DFT results

r2SCAN+D3(BJ) run on ZrPtS4 (space group P2/m) finished: shortest Zr nearest-neighbour distance = 2.554 angstrom, largest Zr–ligand distance in the first coordination shell = 2.556 angstrom
r2SCAN+D3(BJ) run on ZrSeTe (space group C2/m) finished: shortest Zr nearest-neighbour distance = 2.677 angstrom, largest Zr–ligand distance in the first coordination shell = 2.917 angstrom
DFT-r2SCAN run on Zr2Ta2C3 (space group C2/m) finished: shortest Zr nearest-neighbour distance = 2.299 angstrom, largest Zr–ligand distance in the first coordination shell = 2.366 angstrom
r2SCAN+rVV10 run on monoclinic ZrNbSe4 (zirconium niobium selenide) (space group P2/m, no. 10) finished: shortest Zr nearest-neighbour distance = 2.676 angstrom, largest Zr–ligand distance in the first coordination shell = 2.681 angstrom